{"formula": "PbSeO4", "sg": "Pmn21", "xc": "r²SCAN", "ΔHf [eV atom⁻¹]": -1.01, "observed": "PbSeO4 (P21/c): formation enthalpy = -609.2 kJ/mol, or -1.052 eV/atom (298 K)"}
{"formula": "platinum cadmium silicide Pt₄Cd₂Si", "sg": "P4/mmm, no. 123", "xc": "r²SCAN", "ΔHf [eV atom⁻¹]": -0.53}
{"formula": "niobium telluride Nb₂Te₃", "sg": "C2/m, no. 12", "xc": "r2SCAN+rVV10", "ΔHf [eV atom⁻¹]": -0.54}
{"formula": "Cu₄O(SO₄)", "sg": "I4̄, no. 82", "xc": "r2SCAN+D4", "ΔHf [eV atom⁻¹]": -0.80}
{"formula": "BiMgO(BO₃)", "sg": "Pnma, no. 62", "xc": "HSE06", "ΔHf [eV atom⁻¹]": -2.11}
{"formula": "sodium aluminum fluoride Na₃AlF₆", "sg": "P3̄1c, no. 163", "case": "treated as non-magnetic", "xc": "r2SCAN+rVV10", "ΔHf [eV atom⁻¹]": -3.41, "observed": "Na3AlF6 (II): formation enthalpy = -759.6 kcal/mol"}
{"formula": "lithium fluoride LiF", "sg": "P6₃mc, no. 186", "xc": "r²SCAN", "ΔHf [eV atom⁻¹]": -3.13, "observed": "LiF (Fm-3m): formation enthalpy = -616 kJ/mol (298 K)"}
{"formula": "Hf₃N₂S", "sg": "P6̄m2, no. 187", "xc": "r²SCAN", "ΔHf [eV atom⁻¹]": -1.69}
{"formula": "Ni4Bi13I6", "sg": "P2/m", "xc": "r2SCAN+rVV10", "ΔHf [eV atom⁻¹]": -0.16}
{"formula": "defect chalcopyrite CdAl₂Te₄", "xc": "r2SCAN+rVV10", "ΔHf [eV atom⁻¹]": -0.55}
{"formula": "GaH₂(NH₂)", "sg": "Amm2, no. 38", "xc": "HSE06+D3", "ΔHf [eV atom⁻¹]": -0.23}
{"formula": "InSb₂O₆", "sg": "P3̄1m, no. 162", "xc": "PBEsol", "ΔHf [eV atom⁻¹]": -1.39}
{"formula": "intermetallic RbAgZn", "sg": "P4/nmm, no. 129", "xc": "PBE", "ΔHf [eV atom⁻¹]": 0.04}
{"formula": "cesium tungsten molybdenum oxide Cs₄W₃Mo₃O₂₀", "sg": "C2, no. 5", "xc": "r²SCAN", "ΔHf [eV atom⁻¹]": -2.29}
{"formula": "CeTi2Si2", "sg": "I4/mmm", "xc": "PBE", "ΔHf [eV atom⁻¹]": -0.68}
{"formula": "Te₃O₅F₂", "sg": "P2₁, no. 4", "xc": "r2SCAN+rVV10", "ΔHf [eV atom⁻¹]": -1.40}